Simulation summary

[r2SCAN] Ga2Nb3LaB4 (space group P2/c, #13), without spin polarization: cell volume per atom = 14.8 Å3/atom
[r2SCAN] WCuO3 (space group R-3c, #167): formation enthalpy = -1.58 eV/atom
[r2SCAN+U] SrMn(CO3)2 (space group P-1): theoretical density = 3.65 g/cm^3, energy above the convex hull of competing phases = 33 meV/atom
[r2SCAN] Ni3Sr9O14 (space group Pmmm, #47) (remark: the magnetic order is undecided): magnetization M = 0.08 μB per atom
[r2SCAN+U] Mg9Mn6V5O20 (space group I-4m2): cell volume per atom = 10.0 Å3/atom
[r2SCAN+rVV10] CrHfO5 (space group C2): cell volume per atom = 12.7 Å3/atom
[r2SCAN] PrCs3N2 (space group P-421m, #113) (remark: 4f moments left out): largest site-resolved magnetic moment = 0.13 μB, magnetization = 0.00 T, modulus of the electron spin polarization P(EF) = 0.00 %
[r2SCAN] RuMnBaH6 (space group P63mc, #186): bulk modulus B = 49 GPa
[r2SCAN] SnZn2Zr2 (space group Fdd2, #43): cell volume per atom = 19.1 Å3/atom
[r2SCAN] Ag2ScRuO5 (space group Pnma): cell volume per atom = 12.8 Å3/atom
[r2SCAN] WNa4Se4S (space group P21, #4): theoretical density = 3.59 g/cm^3, energy above the convex hull of competing phases = 54 meV/atom, atomization energy per atom = 3.49 eV/atom
[r2SCAN+rVV10] SnZr2S6 (space group C2/m, #12): theoretical minimum direct band gap = 1.49 eV